{"compound": "P4/mmm TiAl (001)/Pnnm RuAs2 (101) stack", "method": "r²SCAN+rVV10 with HSE06 band edges", "remark": "this method failed a lab check: a barrier's change between two metals on one substrate", "Schottky barrier Φn [eV]": 0.172, "Schottky barrier Φp [eV]": 0.826}
{"compound": "P42/mnm IrO2 (100)/P21/c Sr2B2O5 (001) stack", "method": "r²SCAN+rVV10 with HSE06 band edges", "remark": "this method failed a lab check: a barrier's change between two metals on one substrate", "Schottky barrier Φn [eV]": 2.77, "Schottky barrier Φp [eV]": 3.40}
{"compound": "Ag(001) on SrHfO3(001) (orthorhombic perovskite structure)", "method": "r²SCAN+rVV10 with HSE06 band edges", "Schottky barrier Φn [eV]": 2.39}
{"compound": "P4/mmm CoPt (001)/I-42m Cu2CdSiTe4 (001) stack", "method": "r²SCAN+rVV10 with HSE06 band edges", "remark": "this method failed a lab check: a barrier's change between two metals on one substrate", "Schottky barrier Φn [eV]": 0.810, "Schottky barrier Φp [eV]": 0.329}
{"compound": "P63/mmc Nb2GaC (0001)/Pnma LaRhO3 (110) stack", "method": "r²SCAN+rVV10 with HSE06 band edges", "remark": "this method failed a lab check: a barrier's change between two metals on one substrate", "Schottky barrier Φn [eV]": 0.904, "Schottky barrier Φp [eV]": 1.24}
{"compound": "monolayer MoSSe (S side down) on Hf(0001)", "method": "r²SCAN+rVV10 with HSE06 band edges", "remark": "the sheet didn't stay whole; this method failed a lab check: a barrier's change between two contacts, against spectra", "Schottky barrier Φn [eV]": 0.801, "Schottky barrier Φp [eV]": 1.15}
{"compound": "Fm-3m Pt(111) on Fm-3m Cs2TeCl6(111)", "method": "r²SCAN+rVV10 with HSE06 band edges", "remark": "this method failed a lab check: a barrier's change between two metals on one substrate", "Schottky barrier Φn [eV]": 1.08, "Schottky barrier Φp [eV]": 2.11}
{"compound": "Fm-3m Ca(110) on Pbcm CaNb2O4(100)", "method": "r²SCAN+rVV10 with HSE06 band edges", "remark": "this method failed a lab check: a barrier's change between two metals on one substrate", "Schottky barrier Φn [eV]": 1.18, "Schottky barrier Φp [eV]": 0.917}